We ran DFT-r2SCAN on Nb2CAs MAX phase and found that its resistivity at 300 K of a square wire 8 nm wide in r2SCAN, with any correction for spin-orbit coupling is 25.9 μΩ cm, its Drude lifetime of the electrons at 300 K in r2SCAN, with any correction for spin-orbit coupling is 10.3 fs, its phonon-limited resistivity at 77 K by Ziman's formula is 1.85 μΩ cm, its plasma energy in r2SCAN, with any correction for spin-orbit coupling is 5.13 eV, its rise of the phonon-limited resistivity with temperature at 300 K in r2SCAN, with any correction for spin-orbit coupling is 0.411 % per K and its ratio of the highest to the lowest resistivity by direction in r2SCAN, with any correction for spin-orbit coupling is 1.37.
We ran DFT-r2SCAN on La3NiGa [Pmc21] (spin-orbit: if heavy) and found that its resistivity at 300 K of a square wire 8 nm wide in r2SCAN, with any correction for spin-orbit coupling is 262.1 μΩ cm.
We ran DFT-r2SCAN on Ti2BC [Cmcm] and found that its resistivity at 300 K of a square wire 8 nm wide in r2SCAN, with any correction for spin-orbit coupling is 25.1 μΩ cm, its Drude lifetime of the electrons at 300 K in r2SCAN, with any correction for spin-orbit coupling is 16.2 fs, its phonon-limited resistivity at 77 K by Ziman's formula in r2SCAN, with any correction for spin-orbit coupling is 0.87 μΩ cm, its plasma energy in r2SCAN, with any correction for spin-orbit coupling is 3.80 eV, its rise of the phonon-limited resistivity with temperature at 300 K in r2SCAN, with any correction for spin-orbit coupling is 0.512 % per K and its ratio of the highest to the lowest resistivity by direction is 1.92.
When Sc2ZrN3 [Immm] is calculated with DFT-r2SCAN, the resistivity at 300 K of a square wire 8 nm wide in r2SCAN, with any correction for spin-orbit coupling is 22.3 μΩ cm, the Drude lifetime of the electrons at 300 K in r2SCAN, with any correction for spin-orbit coupling is 13.8 fs, the phonon-limited resistivity at 77 K by Ziman's formula in r2SCAN, with any correction for spin-orbit coupling is 0.42 μΩ cm, the plasma energy in r2SCAN, with any correction for spin-orbit coupling is 5.62 eV, the rise of the phonon-limited resistivity with temperature at 300 K is 0.514 % per K and the ratio of the highest to the lowest resistivity by direction in r2SCAN, with any correction for spin-orbit coupling is 1.13.